Computed values

In$_2$AlN$_3$ [P3m1, no. 156], neutral $\mathrm{Al_{In}}$ (site 1 of 2), 24-atom cell, chemical potentials of the pure elements
functional: DFT (PBEsol)
formation energy: -2.94 eV

ScInAlN3 [P3m1], neutral H interstitial, 24-atom cell, from the pure elements
functional: revPBE
remark: doubtful: it includes the strain energy of another functional's geometry
formation energy: 2.08 eV